Simulation summary

β-ZrF4(100) decorated with a single ZrF4 unit, reaction Zr(NH2)3* + F* → ZrF(NH2)3(g) at the added Zr atom (originally bonded to 6 F), 1.54 nm² cell by ωB97M-V//r²SCAN+rVV10 (remark: not checked against measurements; a state may be metastable) -> E_des(etch product) 3.49 eV
sixfold-coordinated site on the α-AlF3 (01-12) surface, reaction Al(C2H5)* + 2 F* → Al vacancy + AlF2(C2H5)(g) at a top Al atom (originally bonded to 6 F), 1.92 nm² cell by ωB97M-V//r²SCAN+rVV10 (remark: not checked against measurements) -> E_des(etch product) 5.22 eV
(100) surface of β-ZrF4, reaction Zr(tfac)4* → Zr vacancy + Zr(tfac)4(g) (tfac = trifluoroacetylacetonate) at a top Zr atom (originally bonded to 6 F), 1.54 nm² cell by RPBE//r²SCAN+rVV10 (remark: not checked against measurements; a state may be metastable; crowded by its periodic images) -> E_des(etch product) -2.99 eV